Q: What does HSE06 give for a selenium substitutional on phosphorus (site 4 of 6) in AlB2P3 (#156) (1-in-18 replacement)?
A: The substitution energy is 0.94 eV.

Task: estimate the SevenNet-0 (machine-learned potential) result for a selenium substitutional on oxygen (site 2 of 2) in KSrNb2O6 (#65) (1-in-18 replacement).
Answer: substitution energy 4.39 eV

Q: What does MS0 give for a sulfur substitutional on nitrogen (site 2 of 2) in cubic zinc nitride (1-in-16 replacement) (remark: doubtful: it includes the strain energy of another functional's geometry)?
A: The substitution energy is -0.35 eV.

Q: What does BEEF-vdW give for an indium substitutional on tin in Pd9Ag2Sn (#123) (1-in-4 replacement)?
A: The substitution energy is 0.17 eV.

Task: estimate the BEEF-vdW result for a molybdenum substitutional on tantalum in Tl3TaS4 (#217) (1-in-4 replacement).
Answer: substitution energy 2.20 eV

Task: estimate the r2SCAN result for Ru substituting for Ga in zinc-blende GaAs (F-43m) (1 in 16).
Answer: substitution energy 2.26 eV

Task: estimate the LDA result for Co substituting for Ti in 1T-TiSe2 (P-3m1) (1 in 9) (remark: doubtful: it includes the strain energy of another functional's geometry).
Answer: substitution energy 3.15 eV

Task: estimate the HSE06 result for a nitrogen substitutional on carbon (next to 3 Si and 1 Ti) in NbTi2SiC4 (#156) (1-in-16 replacement) (remark: doubtful: it includes the strain energy of another functional's geometry).
Answer: substitution energy -1.18 eV

Q: What does AM05 give for a chromium substitutional on gallium in rock-salt gallium nitride (#225) (1-in-27 replacement) (remark: doubtful: it includes the strain energy of another functional's geometry)?
A: The substitution energy is -0.33 eV.

Task: estimate the PET-MAD-S 1.6+D3(BJ) (machine-learned potential) result for Nb substituting for Ga in hexagonal GaTe (P63/mmc) (1 in 16).
Answer: substitution energy 2.67 eV

Q: What does N12 give for a cobalt substitutional on iron in ferric oxide (#167) (1-in-16 replacement) (remark: doubtful: it includes the strain energy of another functional's geometry)?
A: The substitution energy is 5.83 eV.

Task: estimate the r2SCAN result for a nitrogen substitutional on oxygen (next to 3 Al and 1 Mg) in ordered MgGa0.5Al1.5O4 (#160) (1-in-32 replacement).
Answer: substitution energy 6.20 eV

Q: What does PET-OMAD-S (machine-learned potential) give for a gallium substitutional on germanium (site 2 of 2) in SrGe3 (#139) (1-in-24 replacement)?
A: The substitution energy is -0.04 eV.

Task: estimate the r2SCAN+rVV10 result for a gallium substitutional on zinc (4-fold site) in Sr2Zn3InAl4 (#21) (1-in-9 replacement) (remark: doubtful: it includes the strain energy of another functional's geometry).
Answer: substitution energy -0.18 eV

Q: What does r2SCAN give for a rhenium substitutional on manganese (site 1 of 3) in MnGa (#166) (1-in-13 replacement) (remark: doubtful)?
A: The substitution energy is 0.26 eV.

Q: What does LDA give for Sb substituting for Ge (site 1 of 2) in Si3CGe2 (P3m1) (1 in 8) (remark: doubtful: it includes the strain energy of another functional's geometry)?
A: The substitution energy is 1.14 eV.